First-principles data

At the r2SCAN+rVV10 level, AgPSe₄ (P-1, triclinic) shows an electron density of states mass of 2.2 m_e, an effective density of conduction states at 300 K of 8.5e+19 per cm³, a distance to the next conduction band of 0.09 eV, a hole mass of 2.0 m_e, a hole density of states mass of 3.7 m_e and an effective density of valence states at 300 K of 1.8e+20 per cm³. At the r2SCAN+rVV10 level, TlTaS₄ (C2/c, monoclinic) shows an electron density of states mass of 2.1 m_e, an effective density of conduction states at 300 K of 7.6e+19 per cm³, a distance to the next conduction band of 0.36 eV, a hole mass of 1.2 m_e, a hole density of states mass of 2.8 m_e and an effective density of valence states at 300 K of 1.2e+20 per cm³. At the r2SCAN+rVV10 level, C22H28Cl6O9 (R3m) shows an electron density of states mass of 14 m_e, an effective density of conduction states at 300 K of 1.3e+21 per cm³, a distance to the next conduction band of 0.22 eV, a hole mass of 14 m_e, a hole density of states mass of 16 m_e and an effective density of valence states at 300 K of 1.6e+21 per cm³. At the r2SCAN+U level, CrSnF₄ (I4₁md, tetragonal) shows an electron density of states mass of 2.9 m_e, an effective density of conduction states at 300 K of 1.2e+20 per cm³, a distance to the next conduction band of its spin of 0.43 eV, a distance to the conduction bottom of the other spin of 0.73 eV, a hole mass of 12 m_e and a hole density of states mass of 15 m_e. According to DFT (r2SCAN), alumina (Al₂O₃) (C2/m, monoclinic) has an electron density of states mass of 0.40 m_e, an effective density of conduction states at 300 K of 6.4e+18 per cm³, a distance to the next conduction band of 1.01 eV, a hole mass of 4.0 m_e, a hole density of states mass of 7.4 m_e and an effective density of valence states at 300 K of 5.1e+20 per cm³. At the DFT (r2SCAN) level, Li4SrAs2 (R-3m) shows an electron density of states mass of 1.2 m_e, an effective density of conduction states at 300 K of 3.5e+19 per cm³, a distance to the next conduction band of 1.08 eV, a hole mass of 0.55 m_e, a hole density of states mass of 1.2 m_e and an effective density of valence states at 300 K of 3.2e+19 per cm³. At the DFT (r2SCAN) level, Rb₂PbF₄ (Pbam, orthorhombic) shows an electron density of states mass of 1.9 m_e, an effective density of conduction states at 300 K of 6.8e+19 per cm³, a distance to the next conduction band of 0.00 eV, a hole mass of 4.3 m_e, a hole density of states mass of 8.5 m_e and an effective density of valence states at 300 K of 6.2e+20 per cm³. According to r2SCAN+U, KZn₂UCl₈ (R-3, rhombohedral) has an electron density of states mass of 3.5 m_e, an effective density of conduction states at 300 K of 1.7e+20 per cm³, a distance to the next conduction band of its spin of 0.03 eV, a distance to the conduction bottom of the other spin of 0.41 eV, a hole density of states mass of 29 m_e and an effective density of valence states at 300 K of 3.9e+21 per cm³. At the DFT (r2SCAN) level, Nb₄Pt₅Ge₅ (I-4, tetragonal) shows an electron density of states mass of 0.95 m_e, an effective density of conduction states at 300 K of 2.3e+19 per cm³, a distance to the next conduction band of 0.35 eV, a hole mass of 2.0 m_e, a hole density of states mass of 4.4 m_e and an effective density of valence states at 300 K of 2.3e+20 per cm³. According to DFT (r2SCAN), copper(II) hydrogen sulfate (Cu(HSO₄)₂) (P2₁/c, monoclinic) has an electron density of states mass of 16 m_e, an effective density of conduction states at 300 K of 1.6e+21 per cm³, a distance to the next conduction band of its spin of 0.00 eV, a distance to the conduction bottom of the other spin of 4.12 eV, a hole mass of 3.4 m_e and a hole density of states mass of 2.4 m_e. According to r2SCAN+U, CsBe₂UF₈ (R32, rhombohedral) has an electron density of states mass of 1.1 m_e, an effective density of conduction states at 300 K of 2.8e+19 per cm³, a distance to the next conduction band of its spin of 0.69 eV, a distance to the conduction bottom of the other spin of 0.13 eV, a hole density of states mass of 47 m_e and an effective density of valence states at 300 K of 8.2e+21 per cm³. According to DFT (r2SCAN), NaSc(SeO₃)₂ (Pnma, orthorhombic) has an electron density of states mass of 7.4 m_e, an effective density of conduction states at 300 K of 5e+20 per cm³, a distance to the next conduction band of 0.00 eV, a hole mass of 2.0 m_e, a hole density of states mass of 3.0 m_e and an effective density of valence states at 300 K of 1.3e+20 per cm³. According to DFT (r2SCAN), yttrium indium oxide (YInO₃) (R-3c, rhombohedral) has an electron density of states mass of 0.45 m_e, an effective density of conduction states at 300 K of 7.5e+18 per cm³, a distance to the next conduction band of 1.03 eV, a hole mass of 1.7 m_e, a hole density of states mass of 5.9 m_e and an effective density of valence states at 300 K of 3.6e+20 per cm³. According to DFT (r2SCAN), Li₅ReO₆ (C2/m, monoclinic) has an electron density of states mass of 2.9 m_e, an effective density of conduction states at 300 K of 1.2e+20 per cm³, a distance to the next conduction band of 0.25 eV, a hole mass of 2.8 m_e, a hole density of states mass of 7.9 m_e and an effective density of valence states at 300 K of 5.5e+20 per cm³. According to DFT (r2SCAN), Ag₂RuF₆ (P4₂/mnm, tetragonal) has an electron density of states mass of 15 m_e, an effective density of conduction states at 300 K of 1.5e+21 per cm³, a distance to the next conduction band of its spin of 0.00 eV, a distance to the conduction bottom of the other spin of 1.37 eV, a hole mass of 4.9 m_e and a hole density of states mass of 5.8 m_e. At the r2SCAN+rVV10 level, C₆H₄Br₂O₂S (Cc, monoclinic) shows an electron density of states mass of 1.7 m_e, an effective density of conduction states at 300 K of 5.4e+19 per cm³, a distance to the next conduction band of 0.13 eV, a hole mass of 9.3 m_e, a hole density of states mass of 7.1 m_e and an effective density of valence states at 300 K of 4.7e+20 per cm³. According to r2SCAN+rVV10, Sr₄GeTe₅ (I4, tetragonal) has an electron density of states mass of 0.90 m_e, an effective density of conduction states at 300 K of 2.1e+19 per cm³, a distance to the next conduction band of 0.44 eV, a hole mass of 0.97 m_e, a hole density of states mass of 2.1 m_e and an effective density of valence states at 300 K of 7.8e+19 per cm³. At the DFT (r2SCAN) level, neodymium disulfide (NdS₂) (P2₁/c, monoclinic) shows an electron density of states mass of 0.39 m_e, an effective density of conduction states at 300 K of 6.2e+18 per cm³, a distance to the next conduction band of 1.39 eV, a hole mass of 0.45 m_e, a hole density of states mass of 1.8 m_e and an effective density of valence states at 300 K of 6e+19 per cm³. According to r2SCAN+rVV10, C10H22Cl4Cu2N2 (P21/c) has an electron density of states mass of 1.9 m_e, an effective density of conduction states at 300 K of 6.6e+19 per cm³, a distance to the next conduction band of 0.01 eV, a hole mass of 14 m_e, a hole density of states mass of 13 m_e and an effective density of valence states at 300 K of 1.2e+21 per cm³. According to r2SCAN+U+rVV10, Rb₂MoI₂Cl₄ (I4/mmm, tetragonal) has an electron density of states mass of 3.7 m_e, an effective density of conduction states at 300 K of 1.8e+20 per cm³, a distance to the next conduction band of its spin of 1.12 eV, a hole mass of 2.2 m_e, a hole density of states mass of 3.8 m_e and an effective density of valence states at 300 K of 1.9e+20 per cm³. According to r2SCAN+U, MgMnAu₂O₆ (C2/c, monoclinic) has an electron density of states mass of 5.9 m_e, an effective density of conduction states at 300 K of 3.6e+20 per cm³, a distance to the next conduction band of its spin of 0.01 eV, a hole mass of 25 m_e, a hole density of states mass of 16 m_e and an effective density of valence states at 300 K of 1.6e+21 per cm³. According to DFT (r2SCAN), germanium dioxide (GeO₂) (P1, triclinic) has an electron density of states mass of 0.48 m_e, an effective density of conduction states at 300 K of 8.3e+18 per cm³, a distance to the next conduction band of 2.74 eV, a hole mass of 9.1 m_e, a hole density of states mass of 10 m_e and an effective density of valence states at 300 K of 8.5e+20 per cm³. At the r2SCAN+rVV10 level, KCaBiCl6 (P-31c) shows an electron density of states mass of 2.8 m_e, an effective density of conduction states at 300 K of 1.2e+20 per cm³, a distance to the next conduction band of 0.00 eV, a hole mass of 20 m_e, a hole density of states mass of 20 m_e and an effective density of valence states at 300 K of 2.3e+21 per cm³. At the r2SCAN+rVV10 level, Cs₃Ac₃PuS₈ (R-3m, rhombohedral) shows an electron density of states mass of 8.1 m_e, an effective density of conduction states at 300 K of 5.8e+20 per cm³, a distance to the next conduction band of its spin of 0.10 eV, a distance to the conduction bottom of the other spin of 1.14 eV, a hole mass of 1.5 m_e and a hole density of states mass of 1.5 m_e. According to r2SCAN+rVV10, C19H15N2P (P-1) has an electron density of states mass of 4.1 m_e, an effective density of conduction states at 300 K of 2.1e+20 per cm³, a distance to the next conduction band of 0.14 eV, a hole mass of 11 m_e, a hole density of states mass of 9.9 m_e and an effective density of valence states at 300 K of 7.8e+20 per cm³. At the r2SCAN+U level, Mg₂SnVO₆ (P1, triclinic) shows an electron density of states mass of 1.3 m_e, an effective density of conduction states at 300 K of 3.6e+19 per cm³, a distance to the next conduction band of its spin of 0.46 eV, a distance to the conduction bottom of the other spin of 0.71 eV, a hole mass of 13 m_e and a hole density of states mass of 9.6 m_e. According to r2SCAN+U, Co3B7O13I (R3c) has an electron density of states mass of 18 m_e, an effective density of conduction states at 300 K of 1.9e+21 per cm³, a distance to the next conduction band of its spin of 0.00 eV, a hole mass of 9.1 m_e, a hole density of states mass of 14 m_e and an effective density of valence states at 300 K of 1.3e+21 per cm³. According to r2SCAN+rVV10, Tl₂GeTeO₆ (R3, rhombohedral) has an electron density of states mass of 3.3 m_e, an effective density of conduction states at 300 K of 1.5e+20 per cm³, a distance to the next conduction band of 0.78 eV, a hole mass of 0.62 m_e, a hole density of states mass of 0.64 m_e and an effective density of valence states at 300 K of 1.3e+19 per cm³. At the r2SCAN+rVV10 level, In₂GaAlS₄ (I-4, tetragonal) shows an electron density of states mass of 1.0 m_e, an effective density of conduction states at 300 K of 2.5e+19 per cm³, a distance to the next conduction band of 0.53 eV, a hole mass of 0.55 m_e, a hole density of states mass of 0.86 m_e and an effective density of valence states at 300 K of 2e+19 per cm³. According to r2SCAN+U, Tl₂CdNiF₆ (Fm-3m, cubic) has an electron density of states mass of 0.67 m_e, an effective density of conduction states at 300 K of 1.4e+19 per cm³, a distance to the next conduction band of its spin of 0.29 eV, a hole mass of 2.7 m_e, a hole density of states mass of 6.4 m_e and an effective density of valence states at 300 K of 4.1e+20 per cm³. At the DFT (r2SCAN) level, ZnVO(AsO₄) (Pnma, orthorhombic) shows an electron density of states mass of 17 m_e, an effective density of conduction states at 300 K of 1.8e+21 per cm³, a distance to the next conduction band of its spin of 0.00 eV, a hole mass of 5.0 m_e, a hole density of states mass of 11 m_e and an effective density of valence states at 300 K of 9.6e+20 per cm³. At the DFT (r2SCAN) level, Tl₃Sc(PO₄)₂ (P-3m1, trigonal) shows an electron density of states mass of 1.4 m_e, an effective density of conduction states at 300 K of 4e+19 per cm³, a distance to the next conduction band of 0.68 eV, a hole mass of 5.3 m_e, a hole density of states mass of 17 m_e and an effective density of valence states at 300 K of 1.8e+21 per cm³.